Simulation summary

Ru2Al3 (I4/mmm), (001) in-plane biaxial strain of -0.5%; r2SCAN; unit-cell edge length a 3.062 Å; c 14.32 Å; D_calc 7.001 g cm⁻³; ⟨d_NN⟩ 2.533 Å; smallest first-neighbour distance of ruthenium 2.505 Å; largest Ru–ligand distance in the first coordination shell 3.062 Å